Calculated properties

rhombohedral ordered Zn0.75Cd0.25S0.5Se0.5 [R-3m] was studied in MACE-MPA-0 (machine-learned potential) (remark: without LO-TO splitting), where its top zone-centre optical mode equals 256 cm⁻¹.
Within DFT-PBEsol, alpha-cobalt metal [P6_3/mmc] (remark: without LO-TO splitting) is found to have a top zone-centre optical mode of 268 cm⁻¹.